Computed values

Task: estimate the B2GP-PLYP-D3(BJ)//ωB97X-D3(BJ) result for the gas-phase dissociative ionization e⁻ + PtMe2(cod) → PtMe2⁺ + cod + 2 e⁻ (cod: 1,5-cyclooctadiene) (remark: not checked against measurements).
Answer: thermodynamic energy threshold E_thr at 0 K 11.11 eV

Task: estimate the r2SCAN+rVV10//rev-vdW-DF2 result for O-precovered Ru(0001) (7.9 O per nm²) with adsorbed NH3 (periodic surface cell of 1.02 square nanometres) (remark: the same calculation in rev-vdW-DF2 missed its lab check on clean surfaces).
Answer: E_ads (negative if bound) -1.60 eV and change in adsorption energy relative to the clean surface (positive = weaker binding) -0.30 eV

Q: What does r2SCAN+rVV10 give for the initially bare AlN(10-10) surface at HF coverage of 9.7 nm⁻² (in-plane supercell area: 0.93 nm2) (remark: a rebuilt layer, which a real surface needn't reach)?
A: The mean Bader charge on the unmodified surface, lifted N bonded to 3 added H is -2.42 e and the Bader charge after modification (mean), lifted surface N bonded to 3 added H is -1.25 e.

Task: estimate the HSE06 on r2SCAN geometries result for a Ga atom (bonded to 4 O; 2.90 Å from the defect) at an O vacancy (charge 0; the missing O was bonded to 2 In and 1 Ga; nearest metals In at 1.5 Å, In at 2.0 Å, Ga at 2.9 Å, Ga at 3.2 Å and In at 3.2 Å) in low-density amorphous InGaZnO4 (5.53 g/cm³) (remark: such values missed their lab check; a learned potential made the glass).
Answer: gallium-71 quadrupolar coupling C_Q 15.1 MHz

Task: estimate the RPBE//rev-vdW-DF2 result for the reaction SiCl2CH3* → CH3* + SiCl2* on Cu(111) (remark: not checked against measurements).
Answer: reaction energy with each species adsorbed separately 0.99 eV

Q: What does a collision-limit estimate on CCSD(T)//PBE0-D3(BJ) with Lindemann falloff give for the gas-phase reaction CF3C(O)CCOH → OHCCCO + CF3 (remark: not checked against measurements)?
A: The log10 of the upper limit to the rate constant in s⁻¹ at 300 °C in 100 Pa of N2 is -8.9.

Q: What does r2SCAN-D4//ωB97X-D3(BJ) give for the gas-phase reaction Hf(CH3O)3Cp + HOSiH2OSiH2OH → Hf(OSiH2OSiH2OH)(CH3O)3 + CpH (path: direct proton transfer from the second OH; second reactant: a molecular model of a pair of neighbouring silanols; surface modeled: silica) (remark: not checked against measurements)?
A: The ΔHTS (298 K, singlet, step 2 of 2, vs. separated reactants) is -21.3 kJ mol⁻¹.

Q: What does harmonic transition-state theory on RPBE//rev-vdW-DF2 give for the reaction HI* → H* + I* on Si-terminated TiSi(210) (axes b < c < a) (remark: the saddle is mainly another motion than the bond's breaking)?
A: The log10 of the forward rate constant in s⁻¹ at 200 °C is 11.9, the log10 of the forward rate constant in s⁻¹ at 300 °C is 12.1, the log10 of the forward rate constant in s⁻¹ at 400 °C is 12.3, the log10 of the reverse rate coefficient in s⁻¹ per surface site at 300 °C, for unit coverages of the reacting species is 4.4 and the log10 of the fraction of gas-phase collisions with the surface that lead to reaction at 300 °C is -1.5.